Computed values

With r2SCAN, we obtain for AgIrTe₄ (space group No. 10) a mean atomic volume of 27 Å³/atom.

With r2SCAN+rVV10, we obtain for rhombohedral AgSbTe₂ (remark: with most of the surface rearranged) a crystal elongation from the Wulff construction of 1.16, a Wulff shape flatness of 1, a weighted surface energy of the Wulff shape of 0.406 J/m², an E_form (5 nm NP) of -0.011 eV/atom and an equilibrium morphology sphericity of 0.95.

Calculations on the (001) surface of TaRuB (space group Pmma) with r2SCAN+rVV10 yield a specific surface energy of 3.5 J/m².

With r2SCAN, we obtain for the (211) MoNb₃ surface (space group No. 123) a specific surface energy of 2.8 J/m².

Calculations on O₄S₅U₅ (space group No. 139) with r2SCAN yield a heat of formation of -2.7 eV/atom.

Calculations on the (100) surface of tetragonal SrHfO3 (space group I4/mcm) with r2SCAN yield a specific surface energy of 1.4 J/m².

With derived from HSE06, and from the study of doping limits (r2SCAN, against HSE06's band edges), we obtain for Al₃CuP₂Se₂ (space group No. 115) a doping-limit window width of 0.90 eV.

Calculations on the (101) Ni₅Ta₂ surface (space group No. 72) (no spin) with r2SCAN yield a specific surface energy of 2.5 J/m².

Calculations on the (010) HfMoSb₄ surface (space group No. 8) with r2SCAN+rVV10 yield a specific surface energy of 1.5 J/m².

Calculations on As₄Se₄ (space group No. 14) with the Wannier-Mott model (on r2SCAN's masses and permittivity) (remark: by the Wannier-Mott model) yield a calculated exciton binding energy Eb accounted for in the optical band gap of 0.05 eV.

With r2SCAN, we obtain for the (110) Cu₄MgSr surface (space group No. 216) a specific surface energy of 0.9 J/m².

With r2SCAN+rVV10, we obtain for Zr3Bi2Te (space group P63/mmc) a shear elastic modulus of 28 GPa and an elastic modulus (E) of 73 GPa.

Calculations on the (001) K2NiF4-type Ba₂O₄Zr surface with r2SCAN yield an Ead (intact H₂, r2SCAN) of -0.12 eV.

Calculations on Ba₂O₆SrTe (space group No. 148) with derived from HSE06, and from the study of self-trapping (r2SCAN, with the carrier's self-interaction removed), with any spin-orbit correction yield a calculated Eg (incl. any SOC shift) − small electron polaron level depth of 2.95 eV.

Calculations on the (331) B₁₆RhW₁₅ surface (space group No. 5) with r2SCAN yield a specific surface energy of 2.5 J/m².

With r2SCAN, we obtain for Ba₈MoN₈O₁₆Ta₇ (space group No. 99) a compression modulus of 128 GPa.

Calculations on the (102) BFe₇O₃₂P₈ surface (space group No. 1) with r2SCAN+U (remark: may be polar) yield a specific surface energy of 0.7 J/m².

Calculations on CuCd2AlS4 (space group I-42m) with HSE06 yield a calculated lowest direct bandgap of 2.31 eV, a calculated Eg^SOC of 2.30 eV, a ρ_calc of 4.20 g/cm^3 and an energy above the convex hull of competing phases of 19 meV per atom.

With HSE06, we obtain for CaSe₄Tb₂ (space group No. 10) (remark: 4f levels left out) a calculated lowest direct bandgap of 1.84 eV.

Calculations on ordered inverse spinel In₂MgO₄ (space group No. 91) with r2SCAN yield a magnetic moment of 0.0 μB per atom.

With r2SCAN with spin-orbit coupling, we obtain for CsCd(NO3)Br2 (space group P63/mmc) a relative weight of the Rashba component in the r2SCAN conduction-band-edge spin texture of 0.00 % and a valley splitting at the valence band maximum (r2SCAN) of 0.000 meV.

Calculations on MnRh₆Zn₅ (space group No. 65) with r2SCAN yield an E_form of the lowest-energy stoichiometric antisite pair of 0.06 eV.

Calculations on CuHgInTe₃ (space group No. 20) with r2SCAN yield a heat of formation of -0.3 eV/atom.

With r2SCAN, we obtain for the (201̄) Rh₃Te₄ surface (space group No. 12) an E_vac − EF of 4.7 eV.